Q: What does r2SCAN-L give for TlH2N in P21/m (+1.5% biaxial strain in the (001) plane, other dimensions held) (remark: doubtful: a control may not isolate what it is meant to, or may not be quite as described)?
A: The average electron effective mass is 0.37 m_0.

Q: What does DFT (r2SCAN) give for Mo3Ir2NiSi3 in P3m1?
A: The bulk modulus K is 203 GPa.

Q: What does DFT (r2SCAN) give for manganese aluminum boride MAB phase in Cmmm?
A: The magnetization M is 0.2 Bohr magnetons per atom.

Q: What does HISS give for Ta5Ag in C2/m?
A: The theoretical bandgap energy is 0.0 eV.

Task: estimate the AM05 result for mercury(II) molybdate in P2/c.
Answer: average electron effective mass 0.92 m_0

Task: estimate the PET-OMat-S (machine-learned potential) result for Ba2Pd4As3Sb in P-4m2.
Answer: cell volume per atom 22 Å³/atom

Task: estimate the DFT (r2SCAN) result for In2Ga2AlSb5 in C2221.
Answer: cell volume per atom 31 Å³/atom

Q: What does DFT-PBEsol give for Li3NbO4 in I-42m (on the lattice of Li3VO4)?
A: The average electron effective mass is 2.55 m_0.

Q: What does DFT-PBEsol give for delta-molybdenum mononitride in P63mc (at 20 GPa)?
A: The electronic density of states near the Fermi level (within about 0.4 eV) is 0.401 states/eV per atom.

Q: What does optPBE-vdW give for Rh2I5Br in Cm (remark: doubtful)?
A: The orientationally averaged effective hole mass (harmonic average) is 2.481 m_0.

Task: estimate the DFT (LDA) result for Mo2CoGe in F-43m.
Answer: cell volume per atom 13 Å³/atom

Task: estimate the hybrid DFT (HSE06) result for ScBi3Ti2O9 in C2/m (remark: doubtful).
Answer: theoretical minimum vertical band gap 0.659 eV